Al3PAsSb (Cm), at 1.5 GPa; PET-OMAD-S (machine-learned potential); volume per atom: 23.3 Å³/atom
rhombohedral In5Al2As4P3 (R3m); r²SCAN; computed direct band gap: 0.763 eV